Within r²SCAN, interstitial H in amorphous In-Hf-Zn oxide (In:Hf:Zn = 3:1:2) (145-atom sample no. 2, Fermi level at the conduction band minimum, against ½H2) (remark: a learned potential made the glass; not checked against measurements) is found to have a formation energy at the most stable site (charge +1) of -0.90 eV and a formation energy at the most stable site (charge -1, counting only the hydride at -1) of 0.80 eV.
Within r²SCAN, H_i in a-In-Sn-Zn-O (In:Sn:Zn = 3:1:2) (145-atom sample no. 6, Fermi level at the conduction band minimum, against ½H2) (remark: a learned potential made the glass; not checked against measurements; includes a lasting rearrangement of the glass) is found to have a formation energy at the most stable site (charge -1, as a hydroxyl beside two trapped electrons) of 0.78 eV.
interstitial H in amorphous In2O3 (in cells of 150 atoms) (150-atom sample no. 1, Fermi level at the conduction band minimum, against ½H2) was studied in r²SCAN (remark: a learned potential made the glass; not checked against measurements), where its formation energy at the most stable site (charge +1) equals -1.76 eV and its formation energy at the most stable site (charge -1, counting only the hydride at -1) equals 1.44 eV.
interstitial H in amorphous In-Sn-Zn oxide (In:Sn:Zn = 1:1:1) (150-atom sample no. 2, Fermi level at the conduction band minimum, against ½H2) was studied in HSE06 (relaxed in HSE06) (remark: a learned potential made the glass; not checked against measurements), where its formation energy at the most stable site (charge +1) equals -1.57 eV and its formation energy at the most stable site (charge -1, counting only the hydride at -1) equals 0.82 eV.
Within HSE06 (relaxed in HSE06), a-In-Sn-O (In:Sn = 5:1) containing an H_i defect (155-atom sample no. 3, Fermi level at the conduction band minimum, against ½H2) (remark: a learned potential made the glass; not checked against measurements; includes a lasting rearrangement of the glass) is found to have a formation energy at the most stable site (charge -1, as a hydroxyl beside two trapped electrons) of -0.06 eV.
hydrogen interstitial in melt-quenched amorphous InGaZnO<sub>4</sub> (270 K/ps) (168-atom sample no. 6, Fermi level at the conduction band minimum, against ½H2) was studied in HISS (remark: a learned potential made the glass; not checked against measurements), where its formation energy at the most stable site (charge +1) equals -1.15 eV.
Within r²SCAN, H_i in a-In-Al-Zn-O (In:Al:Zn = 3:1:2) (154-atom sample no. 2, Fermi level at the conduction band minimum, against ½H2) (remark: a learned potential made the glass; not checked against measurements; includes a lasting rearrangement of the glass) is found to have a formation energy at the most stable site (charge -1, as a hydroxyl beside two trapped electrons) of -0.08 eV.